crystal; system; theory; remark; result
free pair of neutral krypton and tantalum atoms; lowest state found, head-on (180° c.m. scattering), c.m. energies; scalar-relativistic LDA; "not checked against measurements; lacks spin-orbit coupling, which matters here"; "r_min(E = 1 eV) 2.214 angstrom; r_min(E = 3 eV) 2.007 angstrom; r_min(E = 10 eV) 1.742 angstrom; r_min(E = 30 eV) 1.475 angstrom; r_min(E = 100 eV) 1.179 angstrom"
free pair of neutral selenium and molybdenum atoms; lowest state found, head-on (180° c.m. scattering), c.m. energies; scalar-relativistic Hartree-Fock; not checked against measurements; "r_min(E = 1000 eV) 0.627 angstrom; r_min(E = 3000 eV) 0.452 angstrom"
free pair of neutral silicon and gallium atoms; lowest state found, head-on (180° c.m. scattering), c.m. energies; scalar-relativistic PBE0; not checked against measurements; "r_min(E = 1 eV) 1.762 angstrom; r_min(E = 3 eV) 1.649 angstrom; r_min(E = 10 eV) 1.440 angstrom; r_min(E = 30 eV) 1.186 angstrom; r_min(E = 100 eV) 0.903 angstrom; r_min(E = 300 eV) 0.690 angstrom"
an isolated pair of neutral Fe and Ni atoms; lowest electronic state found, head-on collision, by centre-of-mass energy; scalar-relativistic MP2; "not checked against measurements; less sure, as one determinant describes the pair poorly; far from CCSD(T), as second order isn't enough"; "r_min(E = 1 eV) 1.561 angstrom; r_min(E = 3 eV) 1.485 angstrom"
an isolated pair of neutral S and Ag atoms; lowest electronic state found, head-on collision, by centre-of-mass energy; scalar-relativistic r²SCAN; not checked against measurements; "r_min(E = 1 eV) 1.739 angstrom; r_min(E = 3 eV) 1.656 angstrom; r_min(E = 10 eV) 1.487 angstrom; r_min(E = 30 eV) 1.270 angstrom; r_min(E = 100 eV) 1.012 angstrom; r_min(E = 300 eV) 0.793 angstrom"
free pair of neutral manganese and iron atoms; lowest state found, head-on (180° c.m. scattering), c.m. energies; scalar-relativistic LDA; not checked against measurements; "r_min(E = 1000 eV) 0.511 angstrom; r_min(E = 3000 eV) 0.3542 angstrom"
an isolated pair of neutral Ca and Sc atoms; lowest electronic state found, head-on collision, by centre-of-mass energy; scalar-relativistic ωB97M-V; not checked against measurements; "r_min(E = 1000 eV) 0.4808 angstrom; r_min(E = 3000 eV) 0.3166 angstrom"
an isolated pair of neutral S and Rb atoms; lowest electronic state found, head-on collision, by centre-of-mass energy; scalar-relativistic MP2; not checked against measurements; "r_min(E = 1000 eV) 0.528 angstrom; r_min(E = 3000 eV) 0.3507 angstrom"